First-principles data

NiAs-type VTe by the RPA on the spins' coupling (on r2SCAN+U's orbitals) => E_AFM − EFM (RPA) -194 meV per magnetic atom
Cs5 Fe3 Ni2 O10 (No. 122) by the RPA on the spins' coupling (on r2SCAN+U's orbitals) => E_AFM − EFM (RPA) -368 meV per magnetic atom
P4 S13 V2 (No. 2) by the RPA on the spins' coupling (on r2SCAN+U's orbitals) (remark: too small to rank the orders) => E_AFM − EFM (RPA) -1 meV per magnetic atom
Cu1 O4 Tb2 (No. 64) by the RPA on the spins' coupling (on r2SCAN+U's orbitals) => E_AFM − EFM (RPA) -184 meV per magnetic atom, RPA cation–anion–cation exchange constant -46.1 meV
Cr1 Cu1 F8 (No. 2) by the RPA on the spins' coupling (on r2SCAN+U's orbitals) => E_AFM − EFM (RPA) -52 meV per magnetic atom
Fe12O15(OH)6·H2O (No. 5) by the RPA on the spins' coupling (on r2SCAN+U's orbitals) => E_AFM − EFM (RPA) -208 meV per magnetic atom
Ca2 O3 V1 (No. 164) by the RPA on the spins' coupling (on r2SCAN+U's orbitals) => E_AFM − EFM (RPA) -85 meV per magnetic atom
SrCa3Cr4O8 (Pmm2) by the RPA on the spins' coupling (on r2SCAN+U's orbitals) => E_AFM − EFM (RPA) -245 meV per magnetic atom
F2 Ni14 O13 (No. 164) by the RPA on the spins' coupling (on r2SCAN+U's orbitals) => E_AFM − EFM (RPA) -106 meV per magnetic atom
Fe9 Mn3 O16 (No. 3) by the RPA on the spins' coupling (on r2SCAN+U's orbitals) => E_AFM − EFM (RPA) -241 meV per magnetic atom
Ag2 Cs2 Pa1 Te4 (No. 21) by the RPA on the spins' coupling (on r2SCAN+U's orbitals) (remark: too small to rank the orders) => E_AFM − EFM (RPA) 0.0 meV per magnetic atom
Mg1 O8 Si2 V3 (No. 63) by the RPA on the spins' coupling (on r2SCAN+U's orbitals) => E_AFM − EFM (RPA) -277 meV per magnetic atom